Simulation summary

Ti2SiN (P63/mmc) was studied in DFT-r2SCAN, where its heat of formation equals -1.31 eV per atom.
orthorhombic Mo2BeB (Amm2) was studied in DFT-r2SCAN, where its heat of formation equals -0.44 eV per atom.
trigonal Mn3Si2Se6 (P-31c) was studied in r2SCAN+rVV10, where its heat of formation equals -0.71 eV per atom.
Within DFT-r2SCAN, tetragonal ZrPd5Ge (P4/mmm) is found to have a heat of formation of -0.71 eV per atom.
monoclinic BiCrSb14Te24 (Cm) was studied in r2SCAN+rVV10, where its heat of formation equals -0.16 eV per atom.
tetragonal CrPd8 (I4/mmm) was studied in DFT-r2SCAN, where its heat of formation equals -0.08 eV per atom.
Within DFT-r2SCAN, Zr3B4 (Immm) is found to have a heat of formation of -0.87 eV per atom.
monoclinic SrAl4O7 (C2/c) was studied in r2SCAN+rVV10, where its heat of formation equals -3.35 eV per atom.